Relaxed structures from a DFT study of interstitial O near the interface of SiO2 on the polar faces of 4H-SiC

They can include metastable forms and reference structures, such as a clean host or a free molecule. Learned potentials proposed many of the starting structures, and made any amorphous part.

A periodic cell (C91H8O64Si120, charge -2), relaxed in r2SCAN:
283
Lattice="11.0972 0 0 -0.4268 11.089 0 -0.8096 0.6209 25.9901" pbc="T T T"
C 4.046 4.676 0.507
C 3.156 7.676 0.616
C 4.923 1.746 0.661
C 0.948 5.328 0.725
C 6.144 6.883 0.706
C 8.285 9.07 0.71
C 2.279 10.594 0.703
C 10.836 0.161 0.764
C 7.93 1.071 0.782
C 1.88 2.421 0.77
C 9.989 3.082 0.794
C 7.028 3.927 0.789
C 9.169 6.106 0.815
C 0.177 8.324 0.796
C 5.402 9.745 0.894
Si 4.075 11.05 1.038
Si 2.742 5.895 1.138
Si 3.632 2.926 1.233
Si 1.47 0.683 1.349
Si 6.551 2.213 1.348
Si 5.724 5.154 1.285
Si 7.839 7.362 1.34
Si 1.892 8.89 1.304
Si 7.054 10.339 1.335
Si 0.594 3.6 1.373
Si 8.722 4.352 1.389
Si -0.235 6.625 1.42
Si 4.868 8.086 1.371
Si 9.987 9.544 1.361
Si 9.618 1.393 1.5
C 2.738 5.868 3.122
C 3.607 2.93 3.179
C 5.718 5.134 3.203
C 7.867 7.347 3.236
C 1.899 8.836 3.22
C 7.046 10.338 3.241
C 4.039 11.051 3.189
C 1.466 0.694 3.254
C 9.598 1.416 3.343
C 6.588 2.179 3.252
C 0.608 3.635 3.264
C 8.727 4.385 3.27
C -0.229 6.6 3.284
C 4.863 8.074 3.253
C 9.999 9.551 3.26
Si 6.138 0.447 3.835
Si 3.205 1.179 3.81
Si 5.299 3.405 3.837
Si 2.333 4.147 3.811
Si 7.426 5.62 3.847
Si 4.434 6.355 3.827
Si 1.495 7.107 3.83
Si 6.58 8.595 3.839
Si 3.606 9.358 3.83
Si 0.214 1.916 3.909
Si 8.287 2.654 3.886
Si 10.439 4.87 3.881
Si 9.576 7.834 3.875
Si 0.623 10.055 3.861
Si 8.73 10.779 3.908
C 2.334 4.147 5.739
C 4.446 6.355 5.742
C 1.488 7.094 5.745
C 6.585 8.582 5.748
C 6.166 0.436 5.757
C 3.182 1.19 5.753
C 0.199 1.918 5.798
C 8.295 2.652 5.779
C 5.308 3.4 5.753
C 10.438 4.871 5.772
C 7.436 5.616 5.752
C 9.58 7.828 5.772
C 3.602 9.322 5.758
C 0.62 10.049 5.774
C 8.727 10.776 5.795
Si 1.485 0.688 6.389
Si 9.579 1.417 6.383
Si 6.58 2.153 6.369
Si 3.606 2.906 6.372
Si 0.635 3.648 6.374
Si 8.723 4.38 6.367
Si 5.723 5.126 6.359
Si 2.754 5.861 6.377
Si -0.219 6.599 6.362
Si 7.86 7.346 6.359
Si 4.875 8.086 6.361
Si 1.908 8.819 6.376
Si 10.012 9.552 6.394
Si 7.01 10.3 6.387
Si 4.033 11.044 6.373
C 7.861 7.347 8.246
C 1.477 0.685 8.295
C 9.576 1.408 8.267
C 6.579 2.143 8.267
C 3.61 2.901 8.289
C 0.64 3.644 8.265
C 8.728 4.374 8.258
C 5.725 5.126 8.254
C 2.755 5.857 8.288
C -0.215 6.598 8.252
C 4.883 8.079 8.272
C 1.904 8.812 8.283
C 10.011 9.55 8.29
C 7.013 10.295 8.294
C 4.032 11.036 8.291
Si 6.99 3.872 8.84
Si 9.161 6.129 8.829
Si 7.872 0.932 8.915
Si 4.88 1.665 8.934
Si 1.908 2.415 8.921
Si 10.037 3.122 8.853
Si 4.03 4.622 8.916
Si 1.05 5.361 8.91
Si 6.161 6.846 8.888
Si 3.186 7.581 8.915
Si 0.197 8.316 8.901
Si 8.295 9.061 8.902
Si 5.306 9.799 8.919
Si 2.33 10.538 8.912
Si -0.664 11.281 8.907
C 10.049 3.105 10.722
C 6.984 3.858 10.699
C 9.161 6.129 10.686
C 7.877 0.932 10.836
C 1.906 2.419 10.838
C 4.036 4.619 10.834
C 1.05 5.353 10.829
C 6.165 6.84 10.794
C 3.191 7.578 10.831
C 0.192 8.306 10.8
C 8.295 9.055 10.806
C 5.309 9.794 10.834
C 2.325 10.534 10.81
C -0.669 11.284 10.809
C 4.878 1.66 10.876
Si 8.731 4.364 11.111
Si 1.472 0.684 11.415
Si 5.769 5.102 11.396
Si -0.258 6.571 11.404
Si 7.881 7.309 11.394
Si 1.896 8.809 11.424
Si 10.012 9.552 11.403
Si 7.02 10.288 11.446
Si 9.586 1.434 11.459
Si 6.604 2.172 11.457
Si 3.6 2.909 11.504
Si 0.603 3.631 11.461
Si 2.763 5.853 11.461
Si 4.9 8.069 11.468
Si 4.02 11.007 11.482
C 8.738 4.343 12.839
C 1.477 0.681 13.276
C 5.814 5.084 13.282
C -0.285 6.539 13.311
C 7.9 7.276 13.296
C 1.878 8.801 13.304
C 10.015 9.564 13.278
C 7.022 10.282 13.34
C 9.584 1.456 13.45
C 6.619 2.179 13.398
C 0.564 3.63 13.421
C 2.782 5.864 13.374
C 4.919 8.058 13.418
C 4.018 10.984 13.409
C 3.582 2.924 13.475
Si 7.635 5.443 13.812
Si 8.354 2.884 13.897
Si 10.195 4.798 13.865
Si 4.554 6.301 13.937
Si 1.42 7.078 13.909
Si 9.596 7.82 13.86
Si 0.617 10.049 13.896
Si 8.728 10.779 13.948
Si 6.168 0.427 13.973
Si 3.163 1.148 13.975
Si 0.229 1.877 14.005
Si 5.347 3.415 13.973
Si 6.662 8.53 13.975
Si 3.557 9.218 14.042
Si 2.246 4.198 14.052
C 8.718 4.414 15.165
H 1.259 7.153 15.356
O 9.539 7.945 15.493
O 0.668 10.21 15.544
O 6.056 0.405 15.589
O 2.96 1.019 15.609
O 5.513 3.622 15.607
O 4.792 6.159 15.569
O 6.988 8.56 15.611
O 8.732 10.513 15.583
O 0.443 1.661 15.667
O 1.989 4.475 15.67
O 3.33 8.93 15.66
Si 1.535 0.537 16.243
Si 8.485 9.001 16.152
H 8.696 4.454 16.251
Si 5.185 4.907 16.537
H 10.405 1.77 17.049
Si 2.395 5.114 17.114
O 2.441 6.732 17.107
Si 3.094 8.224 17.119
Si 6.223 0.715 17.153
O 7.451 1.751 17.304
O 3.878 4.555 17.417
O 4.885 1.424 17.739
O 6.271 5.267 17.671
O 8.754 8.93 17.718
O 4.564 8.139 17.774
O 1.224 11.475 17.84
O 10.026 1.515 17.901
O 6.082 10.372 17.87
O 2.118 9.09 18.072
O 1.497 4.547 18.33
Si 8.617 2.11 18.372
O 8.709 3.734 18.509
Si 5.579 9.035 18.648
O 8.939 6.439 18.693
Si 8.398 7.95 18.956
Si 1.487 10.295 18.959
Si 4.554 2.169 19.149
O 6.785 8.042 19.064
O 2.991 2.558 19.251
Si 5.882 4.999 19.268
O 5.488 3.442 19.4
Si 8.703 5.032 19.487
O 0.077 9.944 19.646
O 8.199 1.365 19.74
Si 1.878 3.652 19.653
H 4.831 5.891 19.746
O 4.819 9.508 19.97
O 7.23 5.19 20.141
O 0.518 2.942 20.165
O 2.502 10.647 20.184
O 4.977 1.109 20.276
O 9.073 8.526 20.286
O 9.807 4.812 20.629
Si 4.056 10.723 20.703
Si -0.969 9.621 20.847
O 2.438 4.583 20.87
Si 8.684 1.087 21.262
Si -0.514 3.539 21.288
O 9.293 10.926 21.296
O 9.516 2.415 21.69
O 1.042 6.604 21.739
O 7.359 0.83 22.14
O -0.187 8.94 22.083
Si 1.659 5.163 22.188
O 4.536 10.61 22.232
O 0.404 4.145 22.482
Si 0.214 7.54 22.78
Si 5.591 11.585 23.045
O 9.939 6.747 23.182
O 5.217 1.781 23.501
O 2.55 5.403 23.494
O 2.399 1.912 24.145
O 8.737 4.493 24.119
O 1.166 7.671 24.079
O 1.922 9.991 24.07
O 9.662 2.082 24.304
O 4.249 3.711 24.326
O 5.018 6.098 24.286
O 3.901 8.338 24.289
O 6.619 8.363 24.293
O 8.702 10.441 24.339
O 6.145 10.804 24.343
O 0.014 11.432 24.335
Si 9.534 5.885 24.483
Si 4.015 2.105 24.642
Si 3.706 5.146 24.617
Si 2.351 8.601 24.723
Si 5.261 7.608 24.826
Si 7.287 9.782 24.847
Si 1.649 11.462 24.767
Si 10.083 0.611 24.876
Si 8.72 3.15 25.066
O 3.408 11.552 25.124
O -0.161 5.643 25.3
O 8.518 6.816 25.349
O 7.373 2.179 25.367
H 1.023 3.032 25.661
H 6.23 4.517 25.684
H -0.659 8.915 25.69
H 4.675 10.267 25.804

A periodic cell (C91H8O64Si120, charge +1, net moment 1 μB), relaxed in r2SCAN:
283
Lattice="11.0972 0 0 -0.4268 11.089 0 -0.8096 0.6209 25.9901" pbc="T T T"
O 5.255 9.005 0.255
C 4.05 4.621 0.494
C 5.427 10.309 0.532
C 4.922 1.712 0.636
C 3.11 7.54 0.622
C 8.004 1.096 0.73
C 0.947 5.274 0.714
C 6.171 6.727 0.696
C 8.239 9.025 0.699
C 10.86 0.091 0.759
C 1.888 2.361 0.755
C 10.03 3.045 0.776
C 7.056 3.858 0.767
C 9.181 6.061 0.799
C 0.179 8.276 0.794
C 2.349 10.534 0.757
Si 3.609 2.921 1.237
Si 2.717 5.795 1.174
Si 5.744 5.044 1.296
Si 7.837 7.294 1.346
Si 4.82 7.807 1.313
Si 1.896 8.789 1.347
Si 7.166 10.413 1.328
Si 4.42 0.081 1.39
Si 1.469 0.64 1.377
Si 6.602 2.186 1.357
Si 0.609 3.559 1.387
Si 8.748 4.31 1.383
Si -0.231 6.571 1.428
Si 9.981 9.48 1.375
Si 9.689 1.373 1.506
C 2.745 5.821 3.125
C 6.598 2.142 3.236
C 3.616 2.889 3.166
C 5.727 5.084 3.194
C 7.875 7.302 3.224
C 4.882 8.069 3.16
C 1.904 8.789 3.226
C 7.041 10.31 3.201
C 4.041 11.036 3.24
C 1.472 0.653 3.255
C 9.608 1.376 3.331
C 0.621 3.596 3.262
C 8.74 4.343 3.254
C -0.222 6.558 3.281
C 9.999 9.506 3.254
Si 2.338 4.112 3.836
Si 4.446 6.315 3.819
Si 6.599 8.554 3.82
Si 3.603 9.297 3.845
Si 6.175 0.429 3.873
Si 3.178 1.176 3.87
Si 0.218 1.885 3.929
Si 8.303 2.626 3.894
Si 5.306 3.371 3.856
Si 10.446 4.832 3.893
Si 7.438 5.577 3.853
Si 1.494 7.056 3.853
Si 9.582 7.788 3.888
Si 0.62 10.011 3.882
Si 8.745 10.741 3.915
C 5.312 3.369 5.748
C 2.343 4.115 5.739
C 7.443 5.585 5.741
C 4.455 6.337 5.717
C 1.493 7.063 5.744
C 6.588 8.556 5.718
C 3.612 9.294 5.74
C 6.172 0.409 5.754
C 3.184 1.163 5.762
C 0.203 1.887 5.796
C 8.299 2.622 5.77
C 10.444 4.839 5.768
C 9.584 7.797 5.766
C 0.623 10.019 5.771
C 8.728 10.746 5.783
Si 1.482 0.657 6.412
Si 9.581 1.388 6.397
Si 6.588 2.13 6.388
Si 3.613 2.884 6.399
Si 0.64 3.62 6.391
Si 8.729 4.353 6.379
Si 5.731 5.102 6.364
Si 2.762 5.836 6.386
Si -0.217 6.569 6.377
Si 7.864 7.317 6.362
Si 4.886 8.06 6.369
Si 1.91 8.788 6.389
Si 10.013 9.519 6.406
Si 7.016 10.267 6.399
Si 4.038 11.015 6.394
C 5.726 5.107 8.243
C -0.212 6.577 8.248
C 7.861 7.328 8.235
C 1.479 0.664 8.295
C 9.578 1.387 8.263
C 6.582 2.122 8.264
C 3.613 2.88 8.29
C 0.644 3.623 8.264
C 8.731 4.353 8.251
C 2.761 5.837 8.28
C 4.887 8.059 8.26
C 1.909 8.792 8.276
C 10.012 9.53 8.284
C 7.015 10.273 8.285
C 4.035 11.014 8.285
Si 6.992 3.854 8.846
Si 9.162 6.11 8.834
Si 7.875 0.912 8.925
Si 4.883 1.646 8.948
Si 1.909 2.396 8.935
Si 10.039 3.103 8.862
Si 4.034 4.604 8.926
Si 1.053 5.343 8.919
Si 6.164 6.827 8.895
Si 3.19 7.562 8.922
Si 0.2 8.296 8.909
Si 8.297 9.04 8.911
Si 5.309 9.778 8.927
Si 2.333 10.517 8.923
Si -0.664 11.261 8.918
C 10.05 3.094 10.719
C 6.983 3.847 10.694
C 9.16 6.119 10.681
C 7.877 0.92 10.831
C 1.906 2.408 10.836
C 4.037 4.608 10.829
C 1.051 5.342 10.825
C 6.165 6.829 10.789
C 3.192 7.566 10.825
C 0.194 8.293 10.796
C 8.295 9.043 10.802
C 5.309 9.781 10.828
C 2.327 10.522 10.807
C -0.669 11.272 10.805
C 4.879 1.648 10.872
Si 8.73 4.354 11.116
Si 1.471 0.673 11.421
Si 5.77 5.092 11.403
Si -0.259 6.561 11.411
Si 7.88 7.298 11.402
Si 1.896 8.798 11.431
Si 10.013 9.541 11.409
Si 9.586 1.425 11.466
Si 6.604 2.162 11.464
Si 3.6 2.9 11.512
Si 0.603 3.621 11.469
Si 2.763 5.843 11.467
Si 4.9 8.059 11.475
Si 7.019 10.278 11.452
Si 4.021 10.996 11.49
C 8.737 4.338 12.839
C 1.476 0.677 13.275
C 5.814 5.081 13.281
C -0.288 6.534 13.311
C 7.898 7.271 13.298
C 1.876 8.796 13.304
C 10.015 9.558 13.277
C 7.019 10.279 13.337
C 9.583 1.453 13.439
C 6.618 2.176 13.394
C 0.564 3.627 13.418
C 2.781 5.859 13.369
C 4.917 8.055 13.415
C 4.018 10.979 13.408
C 3.582 2.921 13.471
Si 7.634 5.438 13.816
Si 8.354 2.879 13.898
Si 10.193 4.793 13.868
Si 4.552 6.3 13.937
Si 1.419 7.073 13.912
Si 9.593 7.816 13.867
Si 0.616 10.046 13.901
Si 8.727 10.779 13.943
Si 6.166 0.427 13.977
Si 3.162 1.147 13.974
Si 0.225 1.875 14.003
Si 5.346 3.413 13.978
Si 6.659 8.528 13.979
Si 3.553 9.217 14.046
Si 2.245 4.196 14.056
C 8.717 4.408 15.164
H 1.257 7.148 15.358
O 9.533 7.953 15.497
O 0.667 10.217 15.546
O 6.051 0.43 15.591
O 2.957 1.028 15.605
O 5.508 3.629 15.608
O 4.787 6.168 15.565
O 6.984 8.571 15.612
O 8.731 10.528 15.574
O 0.43 1.667 15.662
O 1.989 4.485 15.67
O 3.322 8.947 15.662
Si 8.482 9.019 16.148
Si 1.529 0.551 16.234
H 8.697 4.45 16.25
Si 5.181 4.919 16.536
H 10.405 1.774 17.088
Si 2.393 5.139 17.109
O 2.438 6.755 17.105
Si 3.068 8.254 17.125
Si 6.214 0.76 17.151
O 7.442 1.798 17.304
O 3.874 4.573 17.422
O 4.877 1.477 17.739
O 6.272 5.296 17.661
O 8.747 8.983 17.715
O 1.643 0.43 17.834
O 4.528 8.197 17.804
O 10.013 1.551 17.944
O 6.067 10.424 17.885
O 2.071 9.113 18.071
O 1.489 4.588 18.333
Si 8.603 2.177 18.366
O 8.72 3.799 18.5
O 8.947 6.504 18.696
Si 5.568 9.082 18.652
Si 8.379 8.005 18.945
Si 1.464 10.336 18.943
Si 4.554 2.234 19.14
O 6.768 8.077 19.052
O 2.991 2.616 19.288
Si 5.882 5.055 19.259
O 5.49 3.498 19.417
Si 8.701 5.096 19.472
Si 1.877 3.714 19.656
H 4.831 5.948 19.735
O 0.049 10.034 19.654
O 8.158 1.483 19.761
O 4.849 9.565 20.006
O 7.231 5.245 20.137
O 0.527 3.003 20.206
O 2.491 10.683 20.169
O 4.969 1.174 20.28
O 9.028 8.607 20.284
O 9.804 4.887 20.63
Si 4.042 10.784 20.665
Si 10.07 9.716 20.814
O 2.424 4.675 20.877
Si 8.663 1.2 21.259
Si -0.521 3.623 21.287
O 9.237 11.012 21.314
O 9.514 2.502 21.734
O 1.03 6.729 21.738
O -0.261 9.052 22.083
O 7.338 0.979 22.188
Si 1.634 5.28 22.161
O 4.479 10.72 22.229
O 0.397 4.248 22.496
Si 0.159 7.653 22.74
Si 5.617 11.559 23.032
O 9.939 6.794 23.185
O 2.506 5.564 23.501
O 5.26 1.619 23.849
O 8.839 4.446 24.096
O 1.078 7.919 24.055
O 3.993 3.691 24.154
O 3.867 7.993 24.236
O 6.175 10.653 24.238
O 9.789 2.005 24.315
O 5.115 5.905 24.305
O 6.639 8.229 24.302
O 2.641 1.523 24.357
O 2.418 10.055 24.352
O 8.708 10.344 24.352
O 0.015 11.186 24.35
Si 9.584 5.875 24.453
Si 3.656 5.18 24.573
Si 4.057 2.221 24.723
Si 2.418 8.49 24.75
Si 5.302 7.442 24.807
Si 7.286 9.664 24.82
Si 1.525 11.262 24.895
Si 9.645 11.592 24.879
Si 8.836 3.111 25.033
O 7.483 2.123 25.346
O -0.104 5.652 25.279
O 8.541 6.754 25.343
H 0.999 3.001 25.649
H 4.788 11.434 25.578
H 6.26 4.475 25.662
H -0.646 8.847 25.689

A periodic cell (C91H8O64Si120, charge +1, net moment 1 μB), relaxed in r2SCAN:
283
Lattice="11.0972 0 0 -0.4268 11.089 0 -0.8096 0.6209 25.9901" pbc="T T T"
O 4.716 10.421 0.213
C 4.048 4.667 0.489
C 5.627 9.469 0.538
C 3.182 7.641 0.629
C 10.807 0.106 0.742
C 7.926 1.011 0.726
C 4.874 1.759 0.661
C 0.967 5.297 0.716
C 6.194 6.781 0.692
C 8.35 8.969 0.672
C 2.212 10.586 0.745
C 1.859 2.397 0.754
C 9.997 3.033 0.783
C 7.038 3.857 0.769
C 9.198 6.04 0.806
C 0.208 8.273 0.794
Si 3.58 2.972 1.236
Si 2.742 5.863 1.165
Si 4.255 0.152 1.336
Si 5.741 5.081 1.292
Si 7.879 7.28 1.347
Si 1.899 8.829 1.346
Si 7.173 10.266 1.283
Si 1.386 0.684 1.368
Si 6.568 2.165 1.353
Si 0.584 3.583 1.381
Si 8.735 4.3 1.383
Si -0.22 6.576 1.428
Si 4.904 7.939 1.358
Si 10.02 9.48 1.368
Si 9.609 1.357 1.493
C 2.744 5.839 3.122
C 6.587 2.142 3.232
C 3.602 2.907 3.163
C 5.724 5.093 3.192
C 7.879 7.303 3.227
C 4.883 8.05 3.217
C 1.902 8.802 3.227
C 10.004 9.511 3.25
C 7.041 10.289 3.178
C 4.037 11.02 3.177
C 1.45 0.669 3.25
C 9.592 1.378 3.326
C 0.607 3.606 3.259
C 8.73 4.346 3.257
C -0.222 6.564 3.282
Si 6.172 0.419 3.834
Si 3.167 1.182 3.845
Si 5.299 3.376 3.846
Si 2.324 4.126 3.829
Si 4.442 6.317 3.831
Si 6.598 8.55 3.835
Si 3.603 9.294 3.842
Si 0.198 1.896 3.923
Si 8.291 2.626 3.891
Si 10.437 4.84 3.892
Si 7.435 5.58 3.853
Si 1.492 7.068 3.851
Si 9.584 7.794 3.886
Si 0.617 10.024 3.879
Si 8.734 10.742 3.9
C 6.166 0.405 5.731
C 3.183 1.163 5.744
C 5.308 3.372 5.742
C 2.336 4.121 5.736
C 7.438 5.587 5.743
C 4.45 6.332 5.729
C 1.491 7.068 5.744
C 6.59 8.555 5.729
C 3.609 9.299 5.739
C 0.196 1.893 5.794
C 8.293 2.624 5.768
C 10.438 4.845 5.769
C 9.583 7.801 5.767
C 0.62 10.025 5.77
C 8.723 10.747 5.776
Si 1.478 0.662 6.402
Si 9.575 1.389 6.391
Si 6.582 2.127 6.374
Si 3.609 2.886 6.386
Si 0.634 3.624 6.388
Si 8.724 4.354 6.377
Si 5.728 5.101 6.365
Si 2.758 5.838 6.388
Si -0.218 6.572 6.375
Si 7.865 7.318 6.365
Si 4.883 8.059 6.368
Si 1.908 8.793 6.386
Si 10.01 9.524 6.401
Si 7.013 10.269 6.392
Si 4.037 11.017 6.383
C 5.724 5.107 8.245
C -0.214 6.579 8.249
C 7.86 7.329 8.238
C 1.478 0.668 8.29
C 9.574 1.388 8.26
C 6.578 2.121 8.256
C 3.61 2.881 8.283
C 0.641 3.626 8.263
C 8.728 4.354 8.251
C 2.756 5.839 8.283
C 4.884 8.061 8.262
C 1.907 8.795 8.275
C 10.01 9.533 8.282
C 7.012 10.277 8.282
C 4.033 11.018 8.279
Si 6.991 3.852 8.843
Si 9.161 6.111 8.835
Si 7.872 0.913 8.921
Si 4.881 1.647 8.943
Si 1.908 2.398 8.931
Si 10.037 3.103 8.86
Si 4.031 4.604 8.924
Si 1.051 5.344 8.92
Si 6.162 6.828 8.894
Si 3.188 7.563 8.922
Si 0.198 8.298 8.907
Si 8.295 9.043 8.909
Si 5.307 9.78 8.924
Si 2.332 10.52 8.919
Si -0.665 11.263 8.915
C 10.049 3.095 10.719
C 6.982 3.847 10.693
C 9.159 6.12 10.682
C 7.876 0.922 10.83
C 1.905 2.41 10.835
C 4.035 4.609 10.829
C 1.049 5.343 10.827
C 6.163 6.83 10.79
C 3.191 7.568 10.826
C 0.192 8.296 10.796
C 8.293 9.045 10.802
C 5.307 9.784 10.827
C 2.326 10.524 10.806
C -0.67 11.275 10.804
C 4.877 1.65 10.87
Si 8.727 4.356 11.116
Si 1.47 0.676 11.421
Si 5.768 5.094 11.402
Si -0.261 6.563 11.413
Si 7.878 7.301 11.403
Si 1.894 8.801 11.433
Si 10.011 9.544 11.41
Si 9.584 1.427 11.467
Si 6.602 2.164 11.464
Si 3.598 2.902 11.512
Si 0.601 3.623 11.471
Si 2.761 5.845 11.468
Si 4.898 8.062 11.477
Si 7.017 10.28 11.452
Si 4.019 10.999 11.49
C 8.738 4.338 12.839
C 1.476 0.678 13.275
C 5.814 5.081 13.28
C -0.287 6.536 13.313
C 7.899 7.272 13.298
C 1.877 8.798 13.306
C 10.015 9.56 13.277
C 7.019 10.28 13.338
C 9.584 1.454 13.441
C 6.618 2.177 13.394
C 0.564 3.628 13.42
C 2.782 5.861 13.37
C 4.918 8.057 13.416
C 4.018 10.98 13.409
C 3.582 2.921 13.472
Si 7.634 5.439 13.817
Si 8.353 2.881 13.901
Si 10.193 4.795 13.87
Si 4.553 6.301 13.939
Si 1.419 7.075 13.915
Si 9.593 7.818 13.869
Si 0.616 10.048 13.904
Si 8.727 10.78 13.946
Si 6.166 0.428 13.98
Si 3.162 1.148 13.978
Si 0.226 1.876 14.008
Si 5.346 3.415 13.979
Si 6.66 8.53 13.983
Si 2.245 4.198 14.059
Si 3.554 9.218 14.052
C 8.716 4.41 15.165
H 1.258 7.149 15.361
O 9.534 7.955 15.498
O 0.668 10.218 15.549
O 6.053 0.43 15.593
O 2.959 1.026 15.607
O 5.512 3.63 15.608
O 4.794 6.169 15.566
O 6.987 8.572 15.614
O 8.732 10.528 15.576
O 0.436 1.667 15.665
O 1.992 4.489 15.671
O 3.327 8.947 15.667
Si 1.533 0.549 16.243
Si 8.485 9.019 16.153
H 8.695 4.452 16.251
Si 5.187 4.92 16.538
H 10.415 1.784 17.088
Si 2.399 5.141 17.111
O 2.447 6.757 17.106
Si 3.078 8.256 17.135
Si 6.224 0.757 17.155
O 7.454 1.794 17.301
O 3.879 4.574 17.42
O 4.889 1.472 17.748
O 6.279 5.295 17.662
O 8.756 8.981 17.719
O 4.538 8.199 17.812
O 1.224 11.513 17.842
O 10.023 1.549 17.941
O 6.08 10.419 17.884
O 2.082 9.113 18.081
O 1.495 4.585 18.33
Si 8.612 2.17 18.368
O 8.726 3.793 18.501
O 8.956 6.5 18.693
Si 5.581 9.082 18.661
Si 8.395 8.002 18.952
Si 1.479 10.337 18.96
Si 4.564 2.23 19.149
O 6.783 8.078 19.061
O 3.001 2.611 19.283
Si 5.893 5.054 19.262
O 5.498 3.498 19.417
Si 8.712 5.092 19.472
Si 1.887 3.709 19.652
H 4.843 5.949 19.737
O 0.069 10.035 19.678
O 8.168 1.467 19.757
O 4.868 9.569 20.015
O 7.243 5.244 20.138
O 0.538 2.997 20.198
O 2.514 10.681 20.18
O 4.98 1.178 20.294
O 9.055 8.595 20.29
O 9.819 4.884 20.625
Si 4.064 10.786 20.686
Si 10.088 9.708 20.836
O 2.433 4.671 20.87
Si 8.669 1.193 21.262
Si -0.51 3.616 21.282
O 9.238 11 21.322
O 9.526 2.496 21.72
O 1.04 6.721 21.742
O -0.244 9.041 22.107
O 7.341 0.998 22.186
Si 1.645 5.27 22.157
O 4.511 10.716 22.248
O 0.408 4.238 22.491
Si 0.178 7.638 22.759
Si 5.64 11.566 23.06
O 9.949 6.786 23.194
O 2.525 5.544 23.492
O 5.268 1.6 23.882
O 8.804 4.456 24.109
O 1.114 7.859 24.077
O 4.05 3.691 24.192
O 6.261 10.669 24.239
O 9.731 2.025 24.297
O 5.09 5.95 24.291
O 3.921 8.134 24.276
O 6.666 8.231 24.271
O 2.304 10.066 24.286
O 8.767 10.324 24.313
O -0.009 11.282 24.294
O 2.642 1.553 24.365
Si 9.579 5.868 24.46
Si 3.663 5.174 24.578
Si 4.073 2.206 24.753
Si 5.323 7.467 24.803
Si 2.422 8.533 24.751
Si 7.362 9.642 24.792
Si 1.484 11.304 24.874
Si 9.624 11.623 24.857
Si 8.781 3.112 25.042
O 7.447 2.103 25.346
O -0.111 5.635 25.287
O 8.55 6.767 25.351
H 0.974 3.031 25.648
H 5.148 9.704 25.575
H 6.249 4.475 25.664
H -0.629 8.848 25.689
